First-principles data

According to DFT-LDA, ScZr4In (Cmmm) has an electronic density of states near the Fermi level (within about 0.2 eV) of 1.198 states/eV per atom.

According to DFT (r2SCAN), Cd1 Hg4 Se2 Te3 (C2/m, no. 12) has an electronic density of states near the Fermi level (within about 0.2 eV) of 0.445 states/eV per atom.

According to optB88-vdW, Al1 Ta3 (P4/mmm, no. 123) has an electronic density of states near the Fermi level (within about 0.2 eV) of 0.651 states/eV per atom.

At the PBEsol+SOC level, Ce2 Cl1 N1 O1 (P3m1, no. 156) shows an electronic density of states near the Fermi level (within about 0.2 eV) of 2.187 states/eV per atom, a maximum local spin moment of 0.869 Bohr magnetons and a largest single-atom μ_orb (magnitude) of 0.611 Bohr magnetons.

At the DFT (PBEsol) level, Ag1 Au2 Pb1 (Cmc2₁, no. 36) (at the lattice parameters of AgAu₂Sn) (remark: doubtful) shows an electronic density of states near the Fermi level (within about 0.2 eV) of 0.369 states/eV per atom.

According to DFT (r2SCAN), Mn1 Pd7 (Cmmm, no. 65) has an electronic density of states near the Fermi level (within about 0.2 eV) of 0.938 states/eV per atom, a spin polarization near the Fermi level of -40.89 % and a maximum local spin moment of 4.130 Bohr magnetons.

At the DFT (PBEsol) level, Cd2 Ga3 Zn3 (R32, no. 155) (+3% biaxial strain parallel to (0001), zero out-of-plane strain) (remark: doubtful) shows an electronic density of states near the Fermi level (within about 0.2 eV) of 0.356 states/eV per atom.

According to DFT (PBEsol), B1 C1 Fe1 Hf1 (P4/nmm, no. 129) (remark: not the ground state) has an electronic density of states near the Fermi level (within about 0.2 eV) of 0.327 states/eV per atom, a spin polarization near the Fermi level of -41.23 %, a Hill-averaged shear modulus GH of 128.4 GPa, a Young's modulus E in the Hill approximation of 329.1 GPa, a C11 of 384.4 GPa and a C12 of 244.2 GPa.

According to DFT (PBEsol), In3 Mn2 Ni1 (P4/mmm, no. 123) (+3% biaxial strain parallel to (110), zero out-of-plane strain) has an electronic density of states near the Fermi level (within about 0.2 eV) of 0.658 states/eV per atom, a spin polarization near the Fermi level of -31.58 %, a maximum local spin moment of 3.307 Bohr magnetons, an energy difference ΔE with respect to the unstrained lattice of 17.36 meV per atom and an average in-plane stress (tensile positive) of 5.765 GPa.

At the SG4 level, Sc4HfNi5 (P4/mmm) shows an electronic density of states near the Fermi level (within about 0.2 eV) of 0.745 states/eV per atom.

According to hybrid DFT (HSE06), Cu6 Ge1 In1 (P4/mmm, no. 123) has an electronic density of states near the Fermi level (within about 0.2 eV) of 0.201 states/eV per atom.

According to DFT (r2SCAN), In4 Pd1 Sc5 (P4/mmm, no. 123) (at the lattice parameters of Sc₅PdGe₄) has an electronic density of states near the Fermi level (within about 0.2 eV) of 0.640 states/eV per atom.

According to hybrid DFT (HSE06), Cr1 Fe1 V2 (Fm-3m, no. 225) (+3% [110]/[001] shear strain) has an electronic density of states near the Fermi level (within about 0.2 eV) of 0.214 states/eV per atom, a mean Fermi velocity ⟨vF⟩ of 4.266 10⁵ m/s, an energy difference ΔE with respect to the unstrained lattice of 3.673 meV per atom and a σ_shear of 3.376 GPa.

According to OFR2, Pt3SiGe4 (Pm) has an electronic density of states near the Fermi level (within about 0.2 eV) of 0.314 states/eV per atom.

At the DFT (r2SCAN) level, Ni3 Ti4 (P6/mmm, no. 191) shows an electronic density of states near the Fermi level (within about 0.2 eV) of 0.962 states/eV per atom, a Hill-averaged shear modulus GH of 82.91 GPa, a Young's modulus E in the Hill approximation of 213.2 GPa, a C11 of 319.9 GPa, a C12 of 97.59 GPa and a C13 of 98.19 GPa.

At the SG4 level, Cu1 Ni2 Sn1 (Fm-3m, no. 225) ((111) in-plane biaxial strain of -1%) shows an electronic density of states near the Fermi level (within about 0.2 eV) of 0.531 states/eV per atom, a mean Fermi velocity ⟨vF⟩ of 6.252 10⁵ m/s, an energy difference ΔE with respect to the unstrained lattice of 2.819 meV per atom and an average in-plane stress (tensile positive) of -3.469 GPa.